Calculations on the (0001) surface of ScBr (space group R-3m) with r2SCAN meta-GGA yield an adsorption energy of OOH by r2SCAN of 4.61 eV. With r2SCAN meta-GGA, we obtain for the (111̄) face of CuPdF₄ (space group C2/m) (slab: large) an adsorption energy of OOH by r2SCAN of 3.49 eV. Calculations on LiNi₄Cu₇ (space group P1̄) with r2SCAN meta-GGA (remark: +2.52 eV and +2.45 eV on other faces) yield an adsorption energy of OOH by r2SCAN of 2.83 eV. Calculations on the (211) face of YPt₂Si (space group Pnma) with r2SCAN meta-GGA yield an adsorption energy of OOH by r2SCAN of 1.39 eV.